Calculated properties

## MoO₂Cl₂ in Fmm2, orthorhombic
r2SCAN+rVV10 results
B0: 25 GPa

## Be₂La₂SiO₇ in C2/c, monoclinic
r2SCAN meta-GGA results
atomic volume: 11.5 Å^3/atom

## Lu₄Ba₃O₉ in R32, rhombohedral
r2SCAN meta-GGA results
density: 8.06 g/cm3
energy relative to the most stable decomposition products: 8 meV/atom
cohesive energy: 6.54 eV/atom

## (0 0 1)-oriented Zn₃Au₃Pt₁₀ surface in Pmma, orthorhombic
RPBE results
DFT (RPBE) adsorption energy for H*: 0.12 eV
DFT (RPBE) adsorption energy for S*: -0.24 eV
RPBE adsorption energy of H relative to that of S: 0.37 eV

## Ba₃V₆O₁₉ in P1, triclinic
G0W0 with spin-orbit coupling results
calculated Eg: 4.06 eV

## AlNbSb in P4/nmm, tetragonal
r2SCAN+rVV10 results
B0: 123 GPa

## Na4RuIr3Ge4 in P-42m, (001) surface, sites: 1
RPA, on RPBE's structures results
RPA adsorption energy of H: -0.31 eV
CO adsorption energy E_ads calculated within the random-phase approximation (RPA): -0.09 eV
RPA adsorption energy of H relative to that of CO: -0.22 eV

## inverse spinel Ga₂CuO₄ in P4₁22, tetragonal
HSE06 hybrid DFT results
largest atomic magnetic moment: 0.77 Bohr magnetons
magnetization: 0.00 T
magnetic energy difference ΔE = E_other − EFM (lowest-energy other order): -7 meV per magnetic atom

## CdCa₃O₄ in Pm3̄m, cubic
G0W0 with the Bethe-Salpeter equation (from r2SCAN) results
remark: estimated for the indirect exciton, with the direct one at 3.73 eV
calculated optical bandgap at the G0W0/BSE level: 2.79 eV

## Pt₃Ti in P6₃/mmc, hexagonal
r2SCAN meta-GGA results
shear modulus: 97 GPa
tensile modulus: 257 GPa

## (1 3 0)-oriented Sc₄GeS₂ surface in Cmcm, orthorhombic
r2SCAN+rVV10 results
electron work function: 3.52 eV

## Mg2In3As3Te2 in Imm2
r2SCAN+rVV10 results
density: 4.82 g/cm3
energy relative to the most stable decomposition products: 36 meV/atom
cohesive energy: 3.17 eV/atom